First-principles data

Crystal, Case, Method, Remark, "Binding energy of occupied level 18 counted down from the HOMO, degenerate levels counted once [eV]", "Binding energy of occupied level 19 counted down from the HOMO, degenerate levels counted once [eV]", "Binding energy of occupied level 20 counted down from the HOMO, degenerate levels counted once [eV]", "Binding energy of occupied level 21 counted down from the HOMO, degenerate levels counted once [eV]", "Binding energy of occupied level 22 counted down from the HOMO, degenerate levels counted once [eV]", "Binding energy of occupied level 23 counted down from the HOMO, degenerate levels counted once [eV]"
gaseous As(NEtMe)2(OH), name: bis(ethylmethylamino)(hydroxy)arsine, G0W0@ωB97X-D3(BJ)//ωB97X-D3(BJ), not checked against measurements, 20.3, 21.8, 22.1, 23.9, 27.7, 30.5